First-principles data

compound  space group  case  method  remark  result
monoclinic K2Sr14Ge3Te9  P2  (010) facet  r²SCAN+rVV10  may be polar  γ_surf 0.49 J/m2
rhombohedral LiZr6Zn7  R-3  -  r²SCAN  -  mean energy for a set of vacant lattice sites 1.63 eV
monoclinic Ca3Y2GeS4  Cm  -  r²SCAN  -  density 3.54 g/cm^3; E_hull (compound itself excluded from the hull) 73 meV/atom; atomization energy per atom 5.11 eV per atom
orthorhombic AlZr3Si2S3  Pmmn  -  r²SCAN  -  volume 17.5 Å³ per atom
hexagonal TaAlC2  P63/mmc  -  r²SCAN  -  formation energy per atom -0.06 eV per atom
orthorhombic K4Na2(O2)3  Pbca  -  HSE06+D3  -  volume 16.1 Å³ per atom
monoclinic InSbSe3  P21/m  -  r²SCAN+rVV10  -  magnetic moment 0.00 μ_B/atom
tetragonal Pb2Sc5Zr2N6  I4/mmm  -  r²SCAN+rVV10  -  formation energy per atom -1.69 eV per atom
NaSrInO3  C2/m  (131) surface  r²SCAN  -  γ_surf 0.63 J/m2
orthorhombic La2ThHfO7  Cmcm  -  r²SCAN+rVV10  -  magnetic moment 0.00 μ_B/atom
monoclinic NaNiP2  C2/c  -  r²SCAN  -  volume 15.7 Å³ per atom
Cu2CdGe3S8  P2  (11-1) surface  r²SCAN  may be polar  γ_surf 0.52 J/m2
triclinic GaAlAs2O8  P-1  (010) facet  HSE06, with the vacuum from r²SCAN  -  IP_HSE06 10.10 eV; electron affinity χ calculated with HSE06 5.95 eV
tetragonal LaPaO4  I41/amd  -  r²SCAN  -  density 8.57 g/cm^3; E_hull (compound itself excluded from the hull) 35 meV/atom; atomization energy per atom 7.54 eV per atom
hexagonal RhGaAl2  P63/mmc  (10-10) facet  r²SCAN  -  WF 4.26 eV
triclinic Y5TaWO12  P-1  (02-1) facet  r²SCAN  -  γ_surf 1.25 J/m2